DFT results

monoclinic Hf2Nb3TiC6 in C2/m, monoclinic, (110) surface plane, 9.0-Å-thick slab by rev-vdW-DF2 => calculated bandgap energy 0.0 eV
CuInS2 in Pna21, (010) surface, 15.5 Å film by LDA => calculated bandgap energy 0.5 eV; vs experiment: bulk CuInS2 (I-42d): band gap = 1.55 eV (bulk)
trigonal LaYCu2Si2 in P-3m1, trigonal, (11-20) surface plane, 4.1-Å-thick slab by HSE06 => calculated bandgap energy 0.0 eV
tetragonal BaCaPb in P4/nmm, tetragonal, (100) surface plane, 10.5-Å-thick slab by GW (G₀W₀@r2SCAN) => calculated bandgap energy 0.6 eV
K2CuCoH6, (11-20) thin film, roughly 11 angstroms thick, using the ordered phase's crystallographic axes, outermost hydrogen atoms replaced by fluorine by HSE06 => calculated bandgap energy 2.3 eV
trigonal Cd3HgTe4 in P3m1, trigonal, (11-20) surface plane, 4.6-Å-thick slab by HSE06 => calculated bandgap energy 2.8 eV; vs experiment: Cd0.75Hg0.25Te (alloy, F-43m): optical gap = 1.03 eV (film, electrodeposited, annealed at 300 C, optical absorption)
tetragonal LaIrPdGa2 in P4/nmm, tetragonal by PBEsol => calculated bandgap energy 0.0 eV
β-silyl rubidium, (100) surface plane, 13.8-Å-thick slab by HSE06 => calculated bandgap energy 3.3 eV
tetragonal TiNi8 in I4/mmm, tetragonal, (101) surface plane, 12.7-Å-thick slab by PBEsol => calculated bandgap energy 0.0 eV
SrGaAlSe4 in P4/nbm, (100) surface, 3.8 Å film by HISS => calculated bandgap energy 3.7 eV
YbAg2Si2 in I4/mmm, (100) surface, 6.2 Å film by HISS => calculated bandgap energy 0.0 eV
orthorhombic Cd2HgTe3 in Imm2, orthorhombic by r2SCAN+D3(BJ)-ATM => calculated bandgap energy 0.6 eV